Computed values

| Formula | Space group | Case | Method | Result |
|---|---|---|---|---|
| bismuth pyrostannate | P2₁2₁2₁ | (010) face | r2SCAN meta-GGA | surface energy 1.08 J/m² |
| Be10O7N2 | R3m | temperature: 300, grain: 20 | Boltzmann equation in r²SCAN | mean lattice thermal conductivity at 300 K by the Boltzmann equation in r2SCAN 113.21 W/(m K); lattice thermal conductivity in its worst direction at 300 K by the Boltzmann equation in r2SCAN 57.63 W/(m K); ratio of the best direction's lattice thermal conductivity to the worst's at 300 K by the Boltzmann equation in r2SCAN 2.45; mean width of the phonons, as a share of their frequency, at 300 K by the Boltzmann equation in r2SCAN 0.35 %; share of the lattice thermal conductivity that is tunnelling between modes at 300 K by the Boltzmann equation in r2SCAN 0.58 %; mean lattice thermal conductivity in r2SCAN at 300 K in grains of 20 nm 29.7 W/(m K) |
| TaCo4Ga3 | R-3m | - | r2SCAN meta-GGA | bulk modulus 190 GPa |
| Lu₂Hg₉Ge₄F₂₄ | P1̄ | - | r²SCAN+D4 | shear modulus 6 GPa; Young's modulus 18 GPa |